{"compound": "Ba2La2Se5", "space_group": "Cmcm", "system": "(132) surface", "method": "r2SCAN+rVV10", "γ_surf [J m-2]": 0.62}